DFT results

crystal  space group  theory  remark  ΔHf [eV atom⁻¹]
LaRhGa3  I4mm, #107  rev-vdW-DF2  -  -0.70
ordered InP0.5As0.5  P-4m2, #115  PBE+D3  -  -0.25
spinel CdRh2O4  -  TPSS  doubtful: it includes the strain energy of another functional's geometry  -0.87
PtCuAl2  Cm  RPBE  doubtful: it includes the strain energy of another functional's geometry  -0.56
V3ReS4Se4  P-6m2, #187  DFT-LDA  doubtful: it includes the strain energy of another functional's geometry  -0.75
SrFeCO2  P4/mmm, #123  GGA-PBE  -  -0.77
LaPd5  P6/mmm, #191  rev-vdW-DF2  doubtful: it includes the strain energy of another functional's geometry  -0.56
Ga2AlP2Sb  P3m1, #156  GGA-PBE  -  -0.31